the aqueous-phase attack of the H2F3⁻ ion that cleaves the Si–N bond of Si(NH2)F2-N(SiH3)2 (a cluster representing silicon nitride) (3 further explicit waters, etchant at 1 mol/L, associative path) was studied in r2SCAN-D4/SMD//B3LYP-D4 (remark: this method missed its lab check), where its G(reactant complex) − G(separated reactants) at 25 °C equals 24.3 kJ/mol, its G(TS1) − G(separated reactants) for Si–F bond formation with H transfer at 25 °C equals 25.4 kJ/mol, its relative free energy ΔG of the adduct IM1 at 25 °C (separated reactants taken as zero) equals -17.8 kJ/mol, its G_rel of intermediate 2 (adduct, 25 °C, reference: reactants at infinite separation) equals -39.2 kJ/mol, its ΔG(25 °C) for separated reactants → TS3 (H transfer accompanying Si–F formation) equals -25.0 kJ/mol and its Gibbs free energy of the third intermediate (adduct) relative to the separated reactants at 25 °C equals -78.6 kJ/mol.

Within rev-vdW-DF2, a single Zr adatom on bare GaN(10-10) (remark: the same calculation in r2SCAN+rVV10 missed its lab check on metal adatoms; the adatom is metastable, as it's lower once it enters or rearranges the surface) is found to have an adatom adsorption energy, E_ads = E(slab+atom) − E(slab) − E(atom) of -6.035 eV.